First-principles data

[PET-OMat-S (machine-learned potential)] Al3 In1 (space group Pmmm), (110)-oriented surface, 7.2 Å thick layer: surface energy γ = 0.52 J/m²
[PET-MAD-S 1.6 (machine-learned potential)] C2 Ta1 V1 (space group R-3m), (11-20)-oriented surface, 7.7 Å thick layer: surface energy γ = 3.56 J/m²
[GGA-PBEsol] Al1 Ga1 In1 Sb3 (space group P3m1), (11-20)-oriented surface, 8.9 Å thick layer: surface energy γ = 0.49 J/m²
[GGA-PBE] In2 P1 Sb1 (space group P3m1), (11-20)-oriented surface, 6.6 Å thick layer (remark: doubtful: it includes the strain energy of another functional's geometry): surface energy γ = 0.33 J/m²